Relaxed structures from a DFT study of In at the coincidence interface of Mo(110) with β-Si3N4(0001)

They can include metastable forms and reference structures, such as a clean host or a free molecule. Learned potentials proposed many of the starting structures, and made any amorphous part.

A slab (InMo89N64Si48), relaxed in r2SCAN with the first 43 atoms held:
202
Lattice="0 7.7175 0 -13.6428 0 0 0 0 36.51" pbc="T T F"
N -2.222 1.028 15.489
N -11.529 1.501 15.456
N -6.637 1.457 15.515
Si -1.19 2.458 15.539
N -9.056 4.964 15.523
N -4.761 5.199 15.489
N -13.46 5.405 15.544
Si -8.401 1.648 15.637
Si -4.013 3.615 15.604
N -2.261 3.849 15.639
Si -1.586 5.47 15.646
Si -10.848 7.625 15.613
Si -7.99 6.339 15.655
N -9.079 0.025 15.752
Si -12.052 2.371 16.849
Si -2.784 0.249 16.934
Si -5.623 1.343 16.92
N -0.108 2.521 16.851
Si -5.175 6.053 16.932
N -4.514 7.683 16.855
N -8.998 2.539 17.006
N -4.45 2.666 16.996
N -11.335 4.028 17.02
Si -9.538 4.213 17.011
Si -12.49 5.491 16.966
N -6.906 6.341 17.044
N -11.491 6.929 17.059
N -2.11 6.243 17.164
Mo -10.009 7.399 18.808
Mo -0.08 2.378 18.908
Mo -10.734 2.497 18.911
Mo -8.019 2.453 18.875
Mo -2.741 2.455 18.899
Mo -0.84 5.131 18.929
Mo -3.559 5.167 18.913
Mo -12.633 7.645 18.93
Mo -7.268 7.608 18.887
Mo -5.392 2.706 18.978
Mo -6.336 5.132 18.998
Mo -1.684 7.586 19.049
Mo -4.545 7.692 19.109
Mo -11.815 4.852 19.179
Mo -9.018 5.067 19.243
N -2.411 3.793 6.496
N -9.098 0.029 6.713
N -1.874 0.23 6.808
N -11.558 1.438 6.895
N -6.64 1.445 6.903
N -9.15 4.947 6.907
N -4.886 5.223 6.893
Si -10.787 0.059 7.145
Si -8.218 1.483 7.145
Si -3.952 3.921 7.079
N -0.086 5.214 7.13
Si -8.27 6.264 7.15
Si -1.348 6.433 7.173
Si -0.992 3.718 7.252
N -4.593 0.026 8.236
Si -5.609 1.453 8.236
Si -12.1 2.283 8.239
Si -5.3 6.111 8.23
Si -2.848 0.131 8.269
N -0.217 2.625 8.312
N -4.47 2.808 8.322
N -11.401 3.899 8.256
Si -9.632 4.082 8.262
N -11.387 6.699 8.35
N -8.932 2.447 8.363
Si -12.441 5.278 8.379
N -7.088 6.366 8.372
N -2.232 6.224 8.601
N -2.277 1.005 9.722
Si -1.247 2.401 9.744
N -2.271 3.824 9.747
N -9.125 0.025 9.761
N -11.676 1.431 9.753
N -6.596 1.494 9.769
Si -8.353 1.641 9.827
Si -4.068 3.679 9.781
N -9.121 4.884 9.785
N -4.857 5.258 9.765
N -13.419 5.354 9.848
Si -8.071 6.301 9.833
Si -10.896 7.575 9.832
Si -1.565 5.427 9.913
N -4.567 0.005 11.194
Si -2.807 0.184 11.187
Si -5.607 1.429 11.198
Si -12.132 2.286 11.191
N -0.251 2.418 11.191
N -4.537 2.831 11.228
N -11.397 3.889 11.229
Si -9.633 4.071 11.231
Si -5.298 6.115 11.199
N -8.873 2.477 11.256
Si -12.432 5.311 11.273
N -7.071 6.308 11.255
N -2.06 6.304 11.317
N -11.371 6.725 11.268
N -2.283 1.023 12.634
N -11.609 1.448 12.632
Si -1.235 2.44 12.641
N -4.817 5.254 12.648
N -9.089 0.032 12.725
N -6.601 1.466 12.653
Si -8.361 1.639 12.706
Si -4.037 3.67 12.676
N -2.274 3.861 12.685
N -9.107 4.912 12.673
N -13.427 5.346 12.71
Si -1.56 5.468 12.746
Si -8.046 6.324 12.715
Si -10.847 7.578 12.706
Si -12.103 2.324 14.049
N -4.564 0 14.108
Si -2.805 0.191 14.077
Si -5.608 1.426 14.087
N -0.224 2.45 14.062
N -8.862 2.483 14.147
N -4.523 2.81 14.117
N -11.38 3.932 14.144
Si -9.604 4.088 14.126
Si -12.423 5.352 14.132
Si -5.284 6.102 14.091
N -7.044 6.315 14.15
N -2.078 6.306 14.178
N -11.358 6.758 14.162
Mo -11.743 1.159 21.086
Mo -9.006 1.202 21.113
Mo -1.756 3.778 21.105
Mo -13.566 6.318 21.147
Mo -6.293 1.243 21.183
Mo -3.561 1.25 21.157
Mo -0.844 1.194 21.21
Mo -12.667 3.711 21.196
Mo -7.189 3.771 21.233
Mo -4.47 3.816 21.184
Mo -10.841 6.348 21.193
Mo -2.657 6.342 21.181
Mo -8.092 6.415 21.227
Mo -5.401 6.362 21.185
Mo -9.902 3.728 21.253
Mo -13.568 2.469 23.402
Mo -10.838 2.471 23.406
Mo -8.104 2.484 23.419
Mo -5.369 2.495 23.403
Mo -2.648 2.5 23.404
Mo -11.759 5.056 23.417
Mo -9.03 5.067 23.431
Mo -6.296 5.063 23.415
Mo -3.561 5.068 23.397
Mo -0.832 5.054 23.396
Mo -12.653 7.622 23.413
Mo -9.938 7.642 23.392
Mo -7.203 7.646 23.395
Mo -4.469 7.644 23.409
Mo -1.746 7.634 23.386
Mo -11.747 1.194 25.631
Mo -9.029 1.197 25.643
Mo -6.289 1.207 25.63
Mo -3.556 1.213 25.625
Mo -0.828 1.214 25.633
Mo -12.658 3.773 25.628
Mo -9.933 3.768 25.635
Mo -7.2 3.776 25.635
Mo -4.468 3.784 25.634
Mo -1.74 3.782 25.627
Mo -8.114 6.347 25.64
Mo -13.572 6.353 25.634
Mo -5.381 6.36 25.627
Mo -2.642 6.357 25.634
Mo -10.844 6.339 25.65
Mo -13.57 2.485 27.862
Mo -10.858 2.498 27.896
Mo -8.107 2.476 27.858
Mo -5.379 2.494 27.869
Mo -2.653 2.501 27.869
Mo -11.744 5.068 27.868
Mo -9.015 5.056 27.878
Mo -6.288 5.06 27.871
Mo -3.567 5.078 27.852
Mo -0.815 5.058 27.891
Mo -12.658 7.636 27.874
Mo -9.928 7.62 27.869
Mo -7.202 7.636 27.865
Mo -4.47 7.637 27.863
Mo -1.747 7.653 27.863
Mo -11.677 1.123 29.987
Mo -9.019 1.166 30.007
Mo -6.295 1.217 29.986
Mo -3.552 1.21 29.991
Mo -0.794 1.261 30.021
Mo -9.823 3.723 29.991
Mo -7.19 3.779 30.008
Mo -4.474 3.78 30.007
Mo -1.844 3.831 29.982
Mo -10.877 6.297 30.023
Mo -8.119 6.348 29.991
Mo -5.372 6.339 29.985
Mo -2.653 6.397 30.003
Mo 0.001 6.43 29.985
In -12.657 3.778 30.586

A slab (InMo90N64Si48), relaxed in r2SCAN with the first 43 atoms held:
203
Lattice="0 7.7175 0 -13.6428 0 0 0 0 36.51" pbc="T T F"
N -2.222 1.028 15.489
N -11.529 1.501 15.456
N -6.637 1.457 15.515
Si -1.19 2.458 15.539
N -9.056 4.964 15.523
N -4.761 5.199 15.489
N -13.46 5.405 15.544
Si -8.401 1.648 15.637
Si -4.013 3.615 15.604
N -2.261 3.849 15.639
Si -1.586 5.47 15.646
Si -10.848 7.625 15.613
Si -7.99 6.339 15.655
N -9.079 0.025 15.752
Si -12.052 2.371 16.849
Si -2.784 0.249 16.934
Si -5.623 1.343 16.92
N -0.108 2.521 16.851
Si -5.175 6.053 16.932
N -4.514 7.683 16.855
N -8.998 2.539 17.006
N -4.45 2.666 16.996
N -11.335 4.028 17.02
Si -9.538 4.213 17.011
Si -12.49 5.491 16.966
N -6.906 6.341 17.044
N -11.491 6.929 17.059
N -2.11 6.243 17.164
Mo -10.009 7.399 18.808
Mo -0.08 2.378 18.908
Mo -10.734 2.497 18.911
Mo -8.019 2.453 18.875
Mo -2.741 2.455 18.899
Mo -0.84 5.131 18.929
Mo -3.559 5.167 18.913
Mo -12.633 7.645 18.93
Mo -7.268 7.608 18.887
Mo -5.392 2.706 18.978
Mo -6.336 5.132 18.998
Mo -1.684 7.586 19.049
Mo -4.545 7.692 19.109
Mo -11.815 4.852 19.179
Mo -9.018 5.067 19.243
In -4.305 7.414 5.276
N -2.356 7.553 6.603
N -9.145 0.021 6.709
N -2.467 4.31 6.67
Si -4.178 3.964 6.84
N -4.979 5.42 6.824
N -11.574 1.444 6.875
N -6.705 1.46 6.89
N -9.204 4.938 6.912
Si -10.837 0.049 7.137
Si -8.288 1.483 7.146
Si -1.79 6.01 7.061
Si -8.33 6.258 7.155
N -0.214 5.165 7.273
Si -1.176 3.763 7.643
N -4.682 0.082 8.238
Si -5.677 1.525 8.226
Si -12.138 2.273 8.22
N -4.539 2.894 8.225
Si -2.924 0.066 8.265
N -0.271 2.488 8.317
N -11.469 3.903 8.261
Si -9.7 4.085 8.273
Si -5.399 6.172 8.258
N -11.424 6.701 8.35
N -8.983 2.453 8.367
Si -12.511 5.298 8.384
N -7.158 6.377 8.386
N -2.277 6.268 8.69
N -2.171 3.821 9.52
N -2.333 0.996 9.707
N -11.697 1.434 9.746
Si -4.08 3.714 9.686
N -4.889 5.278 9.732
N -9.156 0.036 9.763
N -6.627 1.546 9.759
Si -8.392 1.654 9.831
Si -1.225 2.304 9.775
N -9.166 4.888 9.789
Si -10.926 7.577 9.832
N -13.416 5.375 9.896
Si -1.526 5.479 9.938
Si -8.125 6.307 9.851
N -4.595 0.01 11.172
Si -2.84 0.172 11.193
Si -5.612 1.459 11.177
Si -12.13 2.282 11.196
N -0.26 2.382 11.205
N -4.501 2.856 11.156
N -11.411 3.887 11.237
Si -9.653 4.074 11.245
Si -5.327 6.119 11.197
N -7.094 6.307 11.248
N -8.893 2.483 11.26
Si -12.425 5.317 11.302
N -2.077 6.295 11.341
N -11.372 6.729 11.275
N -2.301 1.017 12.627
N -11.609 1.449 12.632
N -6.594 1.495 12.634
Si -4.038 3.676 12.647
N -2.271 3.858 12.631
N -4.827 5.255 12.629
N -9.086 0.038 12.719
Si -8.361 1.648 12.707
Si -1.244 2.425 12.653
N -9.116 4.917 12.675
N -13.428 5.346 12.725
Si -8.055 6.324 12.723
Si -10.844 7.582 12.714
Si -1.554 5.465 12.763
N -4.57 -0.001 14.093
Si -2.812 0.189 14.087
Si -5.61 1.433 14.086
Si -12.102 2.323 14.057
N -0.228 2.447 14.056
N -8.861 2.487 14.143
N -4.518 2.816 14.091
N -11.381 3.932 14.14
Si -9.606 4.09 14.136
Si -12.421 5.353 14.148
Si -5.287 6.099 14.094
N -7.045 6.314 14.142
N -2.087 6.301 14.178
N -11.355 6.758 14.159
Mo -11.741 1.159 21.086
Mo -9.004 1.204 21.108
Mo -1.758 3.777 21.105
Mo -13.568 6.318 21.148
Mo -6.293 1.242 21.184
Mo -3.562 1.246 21.161
Mo -0.847 1.194 21.206
Mo -12.669 3.71 21.192
Mo -7.19 3.771 21.231
Mo -4.474 3.815 21.183
Mo -10.84 6.349 21.189
Mo -2.662 6.339 21.18
Mo -8.093 6.415 21.232
Mo -5.404 6.362 21.187
Mo -9.903 3.727 21.253
Mo -13.573 2.466 23.394
Mo -10.839 2.47 23.404
Mo -8.106 2.481 23.421
Mo -5.372 2.494 23.407
Mo -2.655 2.499 23.402
Mo -11.759 5.056 23.41
Mo -9.029 5.065 23.43
Mo -6.299 5.06 23.419
Mo -3.564 5.068 23.401
Mo -0.835 5.052 23.394
Mo -12.654 7.62 23.406
Mo -9.943 7.638 23.399
Mo -7.205 7.644 23.4
Mo -4.472 7.641 23.414
Mo -1.747 7.633 23.391
Mo -11.753 1.197 25.629
Mo -9.022 1.202 25.642
Mo -6.293 1.207 25.641
Mo -3.561 1.205 25.629
Mo -0.835 1.202 25.624
Mo -12.66 3.771 25.631
Mo -9.934 3.771 25.634
Mo -7.201 3.776 25.643
Mo -4.472 3.779 25.641
Mo -1.744 3.773 25.627
Mo -13.573 6.345 25.629
Mo -10.842 6.347 25.643
Mo -2.652 6.347 25.633
Mo -8.115 6.352 25.645
Mo -5.382 6.356 25.639
Mo -13.571 2.487 27.87
Mo -10.843 2.49 27.879
Mo -8.116 2.489 27.879
Mo -5.381 2.488 27.878
Mo -2.653 2.487 27.873
Mo -11.753 5.06 27.873
Mo -9.022 5.064 27.882
Mo -6.293 5.061 27.88
Mo -3.564 5.06 27.874
Mo -0.836 5.06 27.875
Mo -12.663 7.634 27.875
Mo -9.936 7.633 27.878
Mo -7.203 7.636 27.881
Mo -4.474 7.632 27.877
Mo -1.747 7.633 27.874
Mo -11.756 1.203 30.003
Mo -9.025 1.205 30.005
Mo -6.293 1.201 30.003
Mo -3.561 1.204 30.005
Mo -0.836 1.204 30.003
Mo -12.66 3.776 30.005
Mo -9.936 3.774 30.005
Mo -7.201 3.776 30.004
Mo -4.469 3.776 30.003
Mo -1.742 3.776 29.999
Mo -13.572 6.347 30.002
Mo -10.843 6.35 30.006
Mo -8.116 6.346 30.005
Mo -5.383 6.348 30.004
Mo -2.654 6.349 30.001
